{"formula": "TaNiAgAl", "sg": "#216", "xc": "DFT-r2SCAN", "crystal density [g cm⁻³]": 10.37, "mean NN distance [Å]": 2.691, "lattice constant a [Å]": 6.214, "average Ni-site bond length (8 nearest neighbors) [Å]": 2.691}
{"formula": "Hf₂MoTiO₈", "sg": "#21", "xc": "DFT-r2SCAN", "crystal density [g cm⁻³]": 6.713, "mean NN distance [Å]": 1.998, "lattice constant a [Å]": 5.547, "lattice constant b [Å]": 10.11, "unit-cell parameter c [Å]": 5.547, "average Mo-site bond length (6 nearest neighbors) [Å]": 2.031}
{"formula": "rock-salt TaC", "case": "biaxially strained by -1.6% in the (001) plane", "xc": "DFT-r2SCAN", "crystal density [g cm⁻³]": 14.78, "mean NN distance [Å]": 2.198, "d_min(C–first shell) [Å]": 2.198, "longest C bond length in the first coordination shell [Å]": 2.244, "out-of-plane strain ε⊥ for the (001) orientation [%]": 0.461, "observed": "unstrained TaC (NaCl type, Fm-3m): density = 14.65 g/cm³ (X-ray)"}
{"formula": "InGa₆As₃Sb₄", "sg": "#160", "xc": "DFT-r2SCAN", "crystal density [g cm⁻³]": 5.448, "mean NN distance [Å]": 2.564, "lattice constant a [Å]": 4.245, "unit-cell parameter c [Å]": 72.97, "average As-site bond length (4 nearest neighbors) [Å]": 2.545}
{"formula": "VNiSi", "sg": "P-62m", "xc": "DFT-r2SCAN", "remark": "not the ground state", "crystal density [g cm⁻³]": 6.261, "mean NN distance [Å]": 2.349, "lattice constant a [Å]": 5.861, "unit-cell parameter c [Å]": 3.683, "minimum nearest-neighbour distance for Ni [Å]": 2.260}
{"formula": "SnReS₄", "sg": "#10", "xc": "r2SCAN+rVV10", "crystal density [g cm⁻³]": 5.909, "mean NN distance [Å]": 2.417, "lattice constant a [Å]": 5.550, "lattice constant b [Å]": 3.388, "unit-cell parameter c [Å]": 6.482, "conventional unit-cell parameter β [degrees]": 92.84}
{"formula": "SrIrRhO₆", "sg": "#163", "xc": "DFT-r2SCAN", "crystal density [g cm⁻³]": 6.352, "mean NN distance [Å]": 2.008, "lattice constant a [Å]": 5.253, "unit-cell parameter c [Å]": 10.47}
{"formula": "Lu₃IrO₆", "sg": "#148", "xc": "DFT-r2SCAN", "crystal density [g cm⁻³]": 10.18, "mean NN distance [Å]": 2.125, "lattice constant a [Å]": 9.297, "unit-cell parameter c [Å]": 10.63, "average Lu-site bond length (6 nearest neighbors) [Å]": 2.231}
{"formula": "Ag2ZnSiTe4", "sg": "I-4", "xc": "DFT-PBEsol", "crystal density [g cm⁻³]": 5.909, "mean NN distance [Å]": 2.600, "lattice constant a [Å]": 6.220, "unit-cell parameter c [Å]": 11.91, "average Ag-site bond length (4 nearest neighbors) [Å]": 2.734}
{"formula": "BaGeBr₆", "sg": "#225", "xc": "DFT-HSE06", "crystal density [g cm⁻³]": 3.150, "mean NN distance [Å]": 2.564, "lattice constant a [Å]": 11.33, "average Ba-site bond length (6 nearest neighbors) [Å]": 3.189}
{"formula": "CaMg₂P₂", "sg": "#139", "xc": "DFT-HSE06", "crystal density [g cm⁻³]": 2.344, "mean NN distance [Å]": 2.712, "lattice constant a [Å]": 4.076, "unit-cell parameter c [Å]": 12.85, "average Ca-site bond length (20 nearest neighbors) [Å]": 3.668}
{"formula": "ZrPd₃Te₂Se₆", "sg": "#1", "xc": "DFT-r2SCAN", "crystal density [g cm⁻³]": 6.655, "mean NN distance [Å]": 2.561, "lattice constant a [Å]": 6.754, "lattice constant b [Å]": 6.971, "unit-cell parameter c [Å]": 7.569, "average Zr-site bond length (6 nearest neighbors) [Å]": 2.738}